r²SCAN on HSE06 geometries gives the Ru(i) defect in wurtzite gallium(III) nitride (space group P63mc) (charge +1, spin 1/2, about Cs symmetry, nucleus: Ga with 4 N at 1.83 to 2.08 Å and 1 Ru at 2.28 Å, 2.28 Å from the atom with the most spin) (remark: this charge is never the stable one) a quadrupole coupling eQVzz/h of ⁶⁹Ga of -69.5 MHz and a net spin on the atom (in its Voronoi cell) of -0.003 electrons.